Computed values

crystal; space group; system; functional; remark; result
LaMn2Si2(103); I4/mmm, #139; slab: large; BEEF-vdW, on RPBE's structures; -; ΔE_ads of O* (DFT, BEEF-vdW) -1.89 eV
AgNb3O8; P21/c, #14; -; HSE06; -; computed E_gap 3.24 eV
CoSc7W12O48; P1, #1; -; r2SCAN; -; enthalpy of formation -2.68 eV/atom
SmHfF7; P21, #4; -; r2SCAN; -; enthalpy of formation -4.24 eV/atom
Ca5Ta4O15; P-3c1, #165; -; HSE06; -; "computed minimum direct band gap 4.93 eV; computed band gap in the presence of spin-orbit coupling 4.81 eV"
ZrOsGe; P-62m, #189; -; r2SCAN; -; "rigidity modulus 105 GPa; elastic modulus (E) 270 GPa"
Chevrel LiMo6S8; -; -; r2SCAN; -; "density 5.10 g/cm3; ΔE vs. competing phases 28 meV/atom; crystal binding energy relative to isolated atoms 4.82 eV/atom; electronic DOS g(E_F) 0.52 per eV per atom"
Sc2Ti2N3; C2/m, #12; O at an interstitial site; r2SCAN; -; "O binding energy (one added atom) 5.23 eV; volume change on inserting one O atom -1.7 Å³; M_tot(host cell + one O atom) − M_tot(host cell) 0.00 Bohr magnetons"
ScCo2B2; I4/mmm, #139; -; r2SCAN; -; "density 6.07 g/cm3; ΔE vs. competing phases -11 meV/atom; crystal binding energy relative to isolated atoms 5.71 eV/atom; electronic DOS g(E_F) 0.36 per eV per atom"
Sc2Ti3Si4; P21/c, #14; -; r2SCAN; -; bulk modulus K 129 GPa
PmMg2Ir; Cmcm, #63; -; r2SCAN; 4f levels left out; computed E_gap 0.00 eV
Pd5Ag2Sb(114); I4/mmm, #139; -; RPBE; on (114), next to Pd and Sb; "dissociation barrier of adsorbed O2 (RPBE) 0.93 eV; RPBE activation energy for O2 dissociation from the gas phase 0.81 eV; dissociative chemisorption energy of O2 with fragments on neighbouring sites at the RPBE level -0.73 eV; E_TS for O2 dissociation in RPBE 0.811 eV"